diamond-cubic germanium (Fd-3m), P substitutional next to an In substitutional by HSE06 hybrid DFT => binding energy (In_Ge^{-1} + P_Ge^{+1} ⇌ (In_Ge–P_Ge)^{0}, positive = bound) 0.70 eV
monoclinic hafnia (P21/c), O monovacancy next to a S dopant on an O site by HSE06 hybrid DFT (remark: a level of S_O–v_O may be missing) => binding energy (EF = Ev + Eg/2, positive = bound) 1.40 eV, binding energy (n-type limit, EF = Ec, positive = bound) 0.47 eV, binding energy (neutral defects, positive = bound) 0.34 eV